r2SCAN on r2SCAN+rVV10 geometries run on clean anatase TiO₂(101) surface, surface Ti atom (bonded to 5 O, and to Cl of the adsorbate; 0.7 Å below the adsorbate-free surface's top heavy atom) beside intact adsorbed AlMe2Cl, areal coverage of 0.86 per square nanometer finished: Ti Bader charge (ground state) = 2.29 e